CH adsorbed on Ir(211) already carrying 3.7 O adatoms per square nanometre, lateral cell area: 1.09 nm²
functional: r²SCAN+rVV10//rev-vdW-DF2
remark: the same calculation in rev-vdW-DF2 missed its lab check on clean surfaces
formation energy (against CH4(g) and H2(g)): 0.78 eV
change in adsorption energy from the clean surface (positive if weaker): 0.33 eV

clean InP(110) surface, reaction Ga(CH3)3(g) → Ga(CH3)2* + CH3* (dissociative adsorption; Ga(CH3)2 goes to the P atom and CH3 to the In atom) at two top atoms that face each other across a trough (bare In and bare P), lateral cell size 1.47 nm²
functional: r²SCAN+rVV10
remark: charges from the smooth valence density
Bader charge of the reacting In atom at the transition state: 0.97 e
Bader charge of the reacting P atom at the transition state: -0.94 e
Bader charge of the reacting Ga atom at the transition state: 1.20 e
Bader charge of the reacting C atom at the transition state: -0.50 e

SnF4(001), reaction Sn(HCOO)2* + 2 F* → Sn vacancy + SnF2(HCOO)2(g) at a top Sn atom (originally bonded to 6 F), 1.65 nm² cell
functional: RPBE//r²SCAN+rVV10
remark: not checked against measurements
desorption energy of the etch product: 0.65 eV

4H-SiC, N_C–V_C pair, at the h site of C and the k site of C, spin moment 1 μB in charge state +2 and 0 μB in charge state +1
functional: HISS
remark: a lower electronic state was found; the pair isn't bound at some charges; the carrier changes its orbital on the way; such barriers missed their lab check, and real ones can be far lower
classical capture barrier from the configuration-coordinate curves (hole capture at charge +1): 0.27 eV
Marcus capture barrier (hole capture at charge +1): 0.16 eV

unsupported 2-cation-layer Hf0.5Zr0.5O2 (001) slab cleaved from the monoclinic P21/c phase, alternating Hf/Zr layers, 2 substitution(s) of 2 F for one O per 27 Å² cell on each side
functional: HSE06 on r²SCAN+rVV10 geometries
remark: not checked against measurements; the k-mesh can miss a band edge
electron affinity (face with the higher vacuum level): 4.05 eV
electron affinity (face with the lower vacuum level): 4.00 eV

amorphous HfO2 with 6.7 F per nm², Cl atom (bonded to Si, and to Hf of the surface) of intact adsorbed SiCl4, coverage 0.84 per nm²
functional: r²SCAN+rVV10
remark: one small patch, and a learned potential made the glass; the surface is metastable, as it has a lower form; at best metastable, as a reacted form is lower
bond length Cl-Si: 2.06 Å
bond length Cl-Hf (to the surface): 3.03 Å
height above the adsorbate-free surface's top heavy atom: -1.1 Å

amorphous 10:1:1 indium-gallium-zinc oxide, O atom (bonded to 4 In; 2.98 Å from the defect) at an O vacancy with one H 2.3 Å away (charge -1; as H on metal; the missing O was bonded to 3 In; the metals nearest to the vacant site are In at 1.5 Å, In at 1.9 Å, In at 2.3 Å, In at 3.1 Å and In at 3.5 Å)
functional: LAK on r²SCAN geometries
remark: such values missed their lab check; a learned potential made the glass; it may ionize in a larger cell; metals trap two of the electrons, and in HSE06 such forms are almost never as stable as charge +1
quadrupole coupling C_Q of ¹⁷O: -0.84 MHz

clean (0001) surface of cobalt, surface Co atom (bonded to 9 Co, and to O of the adsorbate; 0.1 Å above the adsorbate-free surface's top heavy atom; one of 2 alike) beside intact adsorbed butanal, coverage 1.19 × 10¹⁴ cm⁻²
functional: PBEsol ΔSCF on r²SCAN+rVV10 geometries
remark: its lab check passed, but had no case like this; its calibration, in a metal, may not carry over; about the mean of a spin-split line
core-level Co 2p3/2 binding energy (from the Fermi level, calibrated to one measured line): 778.20 eV

reaction Al(CH3CH(CH2)CH3)3* → Al(CH3CH(CH2)CH3)2* + CH3CH(CH2)CH3* on Al-terminated RuAl(100) precovered with 1.9 (EtCp) per nm², lateral cell area: 1.61 nm²
functional: harmonic transition-state theory on r²SCAN+rVV10//rev-vdW-DF2
remark: the same calculation in rev-vdW-DF2 missed its lab check on clean surfaces' barriers; counts from the reactant's rearranged layer; the top may be too high, as its layer is in a higher form than the reactant's; the search may have missed a lower arrangement of the layer; any barrier to entering the layer is left out; may be too fast, as any rise to the separated fragments isn't counted
log10 of the reaction probability per collision from the gas (300 °C, if the layer doesn't block it): -9.1

gas-phase protolysis Pt(MeCp)(CH3)Cl2 + HCl → Pt(MeCp)Cl3 + CH4
functional: PBE0-D3(BJ)//ωB97X-D3(BJ)
remark: the same calculation in ωB97M-V missed its lab check on transition metals' reaction enthalpies
reaction enthalpy at 298 K: -21.1 kJ/mol

polar o-phase (Pca21) Hf0.5Zr0.5O2 (111) layer between two grounded Pt (111) contacts, 6 cation planes thick, ordered alloy, fcc Pt strained to fit the film, abrupt single-domain model, polarization counted from cubic fluorite, with 1/2 H added for each outermost cation at its top interface, polarized toward the top interface, planes counted from the interface that the polarization points away from
functional: r²SCAN+rVV10
remark: not checked against measurements; an electrode reconstructed
density of states at the Fermi level in cation plane 1: 0.030 per eV per cation
density of states at the Fermi level in cation plane 2: 0.0020 per eV per cation
density of states at the Fermi level in cation plane 3: 0.00012 per eV per cation
density of states at the Fermi level in cation plane 4: 0.00013 per eV per cation
density of states at the Fermi level in cation plane 5: 0.0023 per eV per cation
density of states at the Fermi level in cation plane 6: 0.038 per eV per cation

polar orthorhombic (Pca21) HfO2 with Y on 6.25% of the cation sites and P on 6.25% of the cation sites, stress-free, one quasi-random Hf28Y2P2O64 cell, single domain, axis 1 the long one and 3 along the polarization as counted from fluorite
functional: r²SCAN+rVV10
remark: not checked against measurements
elastic constant C11: 296 GPa
elastic constant C22: 322 GPa
elastic constant C33: 341 GPa
elastic constant C23: 108 GPa
elastic constant C13: 102 GPa
elastic constant C12: 116 GPa

gas-phase insertion WH2Cp2 + GeH2 → WH(GeH3)Cp2
functional: transition-state theory with Eckart tunneling on PW6B95-D3(BJ)//ωB97X-D3(BJ)
remark: the same calculation in ωB97M-V missed its lab check on rates; overstated, as the saddle lies below the reactants; may be far slower at low pressure
log10 of the rate constant in cm³ molecule⁻¹ s⁻¹ (100 °C, high-pressure limit): -9.6
log10 of the rate constant in cm³ molecule⁻¹ s⁻¹ (200 °C, high-pressure limit): -9.8
log10 of the rate constant in cm³ molecule⁻¹ s⁻¹ (300 °C, high-pressure limit): -10.4
log10 of the rate constant in cm³ molecule⁻¹ s⁻¹ (400 °C, high-pressure limit): -10.9

gaseous Si(NiPr2), name: (diisopropylamido)silicon
functional: CCSD(T)//ωB97X-D3(BJ)
remark: not checked against measurements; a ground state's spin is unsure; more diffuse functions might bind the anion more
adiabatic electron affinity: 0.13 eV
anion vertical detachment energy: 0.21 eV

HCOOH* → COOH* + H* on Ru(10-15) with 1.2 2,3-dimethylbutadiene molecules per nm² preadsorbed, 1.69 nm² cell, dmbd: 2,3-dimethylbutadiene
functional: harmonic transition-state theory on r²SCAN+rVV10//rev-vdW-DF2
remark: the same calculation in rev-vdW-DF2 missed its lab check on clean surfaces' barriers; any barrier to entering the layer is left out
log10 of the reaction probability per collision from the gas (300 °C, if the layer doesn't block it): 0.0

GaN, Be_Ga–V_Ga pair, overall spin moment 3 μB when the defect charge is -1, 2 μB when it is -2, metastable arrangement when it is -2
functional: HISS
remark: the spin is unsure; such barriers missed their lab check, and real ones can be far lower
Marcus capture barrier (electron capture at charge -1): 0.48 eV
Marcus capture barrier (hole capture at charge -2): 0.77 eV